Computed values

| crystal | symmetry | case | theory | remark | result |
|---|---|---|---|---|---|
| AlH6LiRb2(110) slab | Fm-3m | 8.4 Å film | DFT-LDA | - | ionization energy 4.21 eV |
| AlO6Sc3 | C2/m | Ti-on-Sc substitution (TiSc) (5-fold site), 1 in 12 | r2SCAN+D3(BJ)-ATM | doubtful: it includes the strain energy of another functional's geometry | substitution energy 2.04 eV |
| AsP3 | Cm | 2D sheet, 3 layers | DFT-LDA | doubtful | electron affinity 5.19 eV |
| Ga3GeNi4 | R3 | neutral N interstitial (N_i), 32-atom cell, from the pure elements | DFT (PBEsol) | - | formation energy 2.88 eV |
| Au2Sc2Zn3 | - | slab cut parallel to the (100) plane, about 9 Å thick (on the ordered crystal's own axes), with Cu for the outermost Au | vdW-DF-C09 | - | work function 3.24 eV |
| WMoS2Te2 | P-3m1 | neutral Te vacancy (site 2 of 2), 48-atom cell, from the pure elements | r2SCAN+rVV10 | - | formation energy 1.90 eV |
| AlRu2W(110) slab | Fm-3m | 4.3 Å film | DFT (PBEsol) | - | work function 4.80 eV |
| ordered Cd0.5Zn0.5S(010) slab | Cm | 5.9 Å film | DFT (PBEsol) | - | calculated band gap 2.01 eV |
| Cd6HgTe7 | R3m | neutral Cd-on-Te antisite (site 2 of 7), 42-atom cell, from the pure elements | r2SCAN meta-GGA | doubtful | formation energy 3.32 eV |
| CoCu7(010) slab | P2_1/m | 3.7 Å film | DFT (PBEsol) | - | work function 4.57 eV |
| Cu3Pd4Sn2(100) slab | C2/m | 8.0 Å film | r2SCAN meta-GGA | - | surface energy 1.37 J/m² |
| As2Ni7Ta(100) slab | I4/mmm | 5.5 Å film | HSE06 hybrid DFT | - | work function 4.50 eV |